Simulation summary

We ran r²SCAN+rVV10 on one Cl2 molecule in densified glassy SiO2 (at one cell's lowest site, centred 2.75 Å from the nearest atom of the undisturbed glass, closest contact Cl to O 2.80 Å, at rest) (remark: the glass is a bond-switching model; for the intact gas, which may also react with the glass) and found that its rigid-host harmonic ω_max of the guest is 550 cm^-1, its 2nd highest harmonic eigenfrequency of the guest with the glass immobilised is 190 cm^-1, its 3rd highest harmonic eigenfrequency of the guest with the glass immobilised is 140 cm^-1, its guest harm. vib. freq. (4th highest, glass fixed) is 110 cm^-1, its guest harm. vib. freq. (5th highest, glass fixed) is 80 cm^-1 and its guest harm. vib. freq. (6th highest, glass fixed) is 70 cm^-1.

We ran transition-state theory on RPBE//r²SCAN+rVV10 on the ligand transfer F* + Hacac → acac* + HF, which hands acac to a top Hf atom (originally bonded to 6 F) on amorphous HfF4 (1.39 nm² cell) (remark: r2SCAN+rVV10 missed its lab check on barriers; a higher saddle may lie on the way; one site of one small amorphous model; the products lie above the transition state) and found that its log10 of the rate constant (s⁻¹) from the adsorbed state at 150 °C is 2.1, its log10 of the rate constant (s⁻¹) from the adsorbed state at 250 °C is 4.0 and its log10 of the rate constant (s⁻¹) from the adsorbed state at 350 °C is 5.4.

We ran RPBE ΔSCF on r²SCAN+rVV10 geometries on a surface Ti atom (bonded to H and 5 N; 0.1 Å above the adsorbate-free surface's top heavy atom) beside reacted tBuCOOH (split into C5H9O2 (on Ti) and H (on Ti)) on pristine TiN(100) (coverage 0.86 per nm²) (remark: its lab check passed, but had no case like this; its calibration, in a metal, may not carry over; other products may be lower) and found that its Ti 2p3/2 XPS peak position on a Fermi-referenced binding-energy scale calibrated with one measured line is 454.95 eV.

When a pseudomorphic Ni film on Cu(100) is calculated with rev-vdW-DF2 (remark: the same calculation in r2SCAN+rVV10 missed its lab check on wetting), the energy change per atom on transferring metal from its unstrained bulk to monolayer 1 (negative when it wets) is 0.43 eV, the incremental formation energy per atom of layer 2 vs. unstrained bulk metal is -0.07 eV, the incremental formation energy per atom of layer 3 vs. unstrained bulk metal is 0.01 eV, the Δγ for the first monolayer, bulk-metal reference is 1.06 J/m2 and the energy cost per atom of placing the first monolayer in the second layer, with the substrate's top layer above it is -0.37 eV.

We ran r²SCAN+rVV10//rev-vdW-DF2 on the reaction CHCHCCH* → CHCCHC* + H* on Ru(10-15) (remark: not checked against measurements) and found that its reaction energy with each species adsorbed separately is -0.23 eV.

When gaseous GaCl2Br (name: bromodichlorogallium) is calculated with binary-encounter-Bethe (BEB) theory on Hartree-Fock orbitals with an ωB97M-V threshold (remark: not checked against measurements), the total electron impact ionisation cross-section at 100 eV is 11.6 Å², the total electron impact ionisation cross-section at 200 eV is 9.15 Å², the total electron impact ionisation cross-section at 500 eV is 5.44 Å² and the total electron impact ionisation cross-section at 1000 eV is 3.35 Å².

We ran HSE06 on r²SCAN geometries on an O atom (bonded to 2 Ga and 1 Zn; 3.01 Å from the defect) at interstitial H (charge -1; as H on metal; nearest metals Zn at 1.7 Å, Zn at 1.8 Å, Ga at 3.0 Å, Ga at 3.0 Å and Zn at 3.2 Å) in amorphous InGaZnO4 (remark: such values missed their lab check; a learned potential made the glass; usually not the lowest form at this charge) and found that its ¹⁷O QCC (C_Q) is 4.18 MHz.

We ran PBEsol (partly with r²SCAN force constants) + T-matrix and Boltzmann transport on a lithium interstitial in 4H-CSi (4H polytype, charge +1, no free-carrier scattering, averaged over directions) (remark: the same calculation in r2SCAN missed its lab check on dopants that give free carriers; the defect's scattering is probably a little low) and found that its defect concentration for a 10% reduction in lattice thermal conductivity at 300 K is 4.1e+19 per cm³ and its defect concentration for a 50% reduction in lattice thermal conductivity at 300 K is 8e+20 per cm³.